The reaction O-H* + SiHCl3 → O-SiHCl2* + HCl on amorphous SiO2 film surface with an areal OH density of 4.1/nm² (1.45 nm² slab cell, gas phase at 10 Pa) was studied in transition-state theory on ωB97M-V//r2SCAN+rVV10 (remark: not checked against measurements; one patch of a glass that a learned potential made; the reference surface relaxed to a lower form; the slab has a lower form), where its Arrhenius activation energy of desorption of the gaseous product (250 °C) equals 0.30 eV and its log10 of the rate constant of desorption of the gaseous product in s⁻¹ (250 °C) equals 12.6.